Calculated properties

Q: What does DFT-r2SCAN give for Rb2AuF [Cmcm]?
A: The hole conductivity effective mass (directional harmonic mean) is 0.618 m_e.

Task: estimate the DFT-PBEsol result for Zn3MgSe4 [Amm2, #38].
Answer: hole conductivity effective mass (directional harmonic mean) 0.450 m_e, Voigt–Reuss–Hill shear modulus 9.47 GPa, VRH-averaged elastic modulus E 26.84 GPa, maximum zone-centre vibrational frequency of the computational cell 312.3 cm-1, ΔH_mix relative to MgSe (P42/mnm) and ZnSe (P42/mnm) 12.13 meV/atom and Hill-averaged Poisson ratio 0.418

Q: What does rVV10 give for Bi7AsS12 [Pm, #6]?
A: The hole conductivity effective mass (directional harmonic mean) is 1.848 m_e and the maximum zone-centre vibrational frequency of the computational cell is 328.3 cm-1.

Q: What does AM05 give for NaYLuF7 [Amm2] (remark: doubtful)?
A: The hole conductivity effective mass (directional harmonic mean) is 3.172 m_e.

Task: estimate the rev-vdW-DF2 result for ScWN3 [Pm].
Answer: hole conductivity effective mass (directional harmonic mean) 0.359 m_e

Task: estimate the MS0 result for LuSb2O4Cl [P4/mmm, #123].
Answer: hole conductivity effective mass (directional harmonic mean) 0.792 m_e

Task: estimate the r2SCAN+SOC result for MgZnGe2As4 [I-4].
Answer: hole conductivity effective mass (directional harmonic mean) 0.125 m_e

Task: estimate the TASK result for Cs4PI [R-3m, #166].
Answer: hole conductivity effective mass (directional harmonic mean) 2.876 m_e

Task: estimate the TASK result for Sn2CdZnP2As2 [C2, #5].
Answer: hole conductivity effective mass (directional harmonic mean) 0.176 m_e

Task: estimate the DFT (LDA) result for Ca2PtH4 [I4/mmm].
Answer: hole conductivity effective mass (directional harmonic mean) 0.384 m_e

Task: estimate the optPBE-vdW result for InTlCaBr3Cl [Cm, #8] (remark: doubtful).
Answer: hole conductivity effective mass (directional harmonic mean) 1.678 m_e

Task: estimate the mTASK result for TiHf2GeC4 [P3m1, #156].
Answer: hole conductivity effective mass (directional harmonic mean) 1.210 m_e

Q: What does DFT-HSE06 give for Ca3Sr2BaSi2Cl4 [C2, #5]?
A: The hole conductivity effective mass (directional harmonic mean) is 0.418 m_e and the ΔH_mix relative to Ba2SrSiCl2 (Immm) and SrCa2SiCl2 (Immm) is 6.304 meV/atom.

Q: What does DFT (LDA) give for InLi5O4 [P2/m, #10] (remark: doubtful)?
A: The hole conductivity effective mass (directional harmonic mean) is 1.799 m_e.

Task: estimate the DFT-PBEsol result for ZrCu2S3 [C2/m, #12] (remark: doubtful).
Answer: hole conductivity effective mass (directional harmonic mean) 0.655 m_e

Task: estimate the WC result for K2SF6 [Fm-3m].
Answer: hole conductivity effective mass (directional harmonic mean) 5.159 m_e

Task: estimate the DFT-r2SCAN result for Mg5S2Se3 [Imm2, #44].
Answer: hole conductivity effective mass (directional harmonic mean) 0.938 m_e

Q: What does DFT-r2SCAN give for Be4NaAs3 [R-3m, #166]?
A: The hole conductivity effective mass (directional harmonic mean) is 0.337 m_e.

Q: What does AM05 give for Zn2SrCl5F [Cm, #8] (remark: doubtful)?
A: The hole conductivity effective mass (directional harmonic mean) is 3.008 m_e.

Q: What does DFT (LDA) give for AlGaMgSe2Te2 [P1, #1]?
A: The hole conductivity effective mass (directional harmonic mean) is 0.851 m_e.

Q: What does DFT (LDA) give for CsK2AsO4 [I-42m] (remark: doubtful)?
A: The hole conductivity effective mass (directional harmonic mean) is 2.865 m_e.

Task: estimate the DFT-PBEsol result for BiBa4Te2I [I4/mmm, #139].
Answer: hole conductivity effective mass (directional harmonic mean) 0.283 m_e, Voigt–Reuss–Hill shear modulus 15.56 GPa, VRH-averaged elastic modulus E 39.37 GPa, single-crystal elastic constant C11 72.95 GPa and single-crystal elastic constant C12 7.10 GPa

Task: estimate the DFT-PBEsol result for Cd2Pb4Se5Te [P-3m1, #164] (remark: doubtful: the gap is so narrow that the bands may be inverted).
Answer: hole conductivity effective mass (directional harmonic mean) 0.175 m_e

Q: What does SCAN+rVV10 give for NaKAuAs [Ama2]?
A: The hole conductivity effective mass (directional harmonic mean) is 0.695 m_e.